Simulation summary

r2SCAN meta-GGA gives MgNbNi2 (P4/mmm) an unscreened Drude plasma frequency ħω_p of 5.17 eV, a lowest bare plasma energy over all polarisations of 4.22 eV, a lowest plasmon energy of 13.58 eV, a localized surface plasmon resonance quality factor −ε1/ε2 at 633 nm of 0.41, a total solar absorptance of an opaque surface of 37 % and a luminous transmittance T_lum for a 10 nm thin film of 29 %.

r2SCAN+U predicts that Sr3Co2TaO9 (C2, monoclinic) has an energy offset ΔE to the next same-spin valence band of 0.31 eV.

r2SCAN+U predicts that SrAgPuCl6 (P-31c, trigonal) has an average QTAIM atomic volume of Ag of 21.2 Å3, an average QTAIM atomic volume of Sr of 19.0 Å3, an average QTAIM atomic volume of Pu of 20.6 Å3 and an average QTAIM atomic volume of Cl of 33.3 Å3.

r2SCAN+U gives RbBa2Ni2F11 (I4/mmm, tetragonal) a Vzz at the Rb nucleus of -1.66 ×10²¹ V/m², an asymmetry parameter η of the Rb EFG tensor of 0.00, a magnitude of CQ(Rb) of 5.36 MHz, a highest NQR transition frequency for Rb of 2.68 MHz, a Vzz at the Ba nucleus of -3.00 ×10²¹ V/m² and an asymmetry parameter η of the Ba EFG tensor of 0.00.

r2SCAN meta-GGA gives Mg4AuSn (R-3m) a maximum ρλ over the transport axes of 16.8 ×10⁻¹⁶ Ω m².

r2SCAN meta-GGA gives TeSO4 (Ima2) a VB1–VB2 splitting of 0.42 eV.

r2SCAN meta-GGA gives InB4O7 (Pmn21, orthorhombic) an average volume per atom of 8.4 Å3/atom.

HSE06 hybrid DFT predicts that ScGaS3 (Pnma, orthorhombic) has a theoretical band gap of 3.03 eV.

r2SCAN + SOC gives trigonal Se (P3121) a spin splitting ΔEVB of 19 meV and an energy separation of the spin-split conduction bands of 4 meV.

r2SCAN meta-GGA gives Rb4LiAg3F12 (Im-3m, cubic) an average volume per atom of 15.8 Å3/atom.

r2SCAN meta-GGA predicts that ScZrFeCo (F-43m, cubic) has a slope of ln(magnetic moment) vs. ln(volume) of 2.48 and a hydrostatic bulk modulus of 113 GPa.

r2SCAN+U predicts that Na2CrCl6 (P21/c, monoclinic) has an average volume per atom of 23.1 Å3/atom.